YTaSe3S3 [Pm, monoclinic]; DFT (LDA) (remark: doubtful: it includes the strain energy of another functional's geometry); energy of mixing ΔE_mix (reference states: YTaS6 and YTaSe6, both in space group Pm) 19.32 meV atom⁻¹